Simulation summary

Task: estimate the rev-vdW-DF2 result for surface decomposition of AlFI2* to AlFI* + I* on the Al termination of Ni2Al3(10-11).
Answer: dTS(Al-I), breaking bond 3.62 angstrom, transition-state imaginary-mode wavenumber with immobile slab atoms, sign dropped 34 cm⁻¹, net Bader charge of the adsorbate at the transition state -1.56 e and zero-point energy contribution to the forward activation barrier -0.01 eV

Q: What does rev-vdW-DF2 give for the reaction AlBrI2* → AlBrI* + I* on Al-terminated D023-ZrAl3(110) (remark: the saddle is mainly another motion than the bond's breaking)?
A: The dTS(Al-I), breaking bond is 2.85 angstrom, the transition-state imaginary-mode wavenumber with immobile slab atoms, sign dropped is 11 cm⁻¹, the net Bader charge of the adsorbate at the transition state is -1.19 e and the zero-point energy contribution to the forward activation barrier is 0.00 eV.

Q: What does rev-vdW-DF2 give for AlI2* → AlI* + I* on Al/Cu-terminated η2-CuAl(001) (axes b < c < a)?
A: The dTS(Al-I), breaking bond is 3.35 angstrom, the transition-state imaginary-mode wavenumber with immobile slab atoms, sign dropped is 17 cm⁻¹, the net Bader charge of the adsorbate at the transition state is -1.17 e and the zero-point energy contribution to the forward activation barrier is -0.01 eV.